First-principles data

DFT (LDA) gives rutile TiO2 with 5 Ge for Ti in 8 formula units (one quasi-random cell, stress-free, space group Immm, the ideal rutile cell's axes a ≤ b, single domain at 0 K and fixed strain) (remark: the same calculation in r2SCAN+rVV10 missed its lab check; undoped rutile TiO2 comes out much too soft) a directionally averaged static relative permittivity ε<sub>r</sub> of 33.4, a static dielectric constant ε<sub>0</sub> in the a direction of 38.2, a total (electronic + ionic) dielectric constant along b of 38.2 and a static permittivity parallel to the c axis of 23.8.
DFT-HSE06 predicts that polar orthorhombic (Pca21) ZrO2 with Co on 9.38% of the cation sites and compensating vacancies on 4.69% of the O sites (stress-free, one quasi-random Zr29Co3O61 cell) has a one third of the trace of the static dielectric tensor at fixed strain of 23.3, a low-frequency dielectric constant along [100], the long axis, at constant strain of 21.0, an ε<sub>22</sub>^S (static) of 23.7 and an ε<sub>cc</sub>(0) at fixed strain, c being the polar axis of 25.1.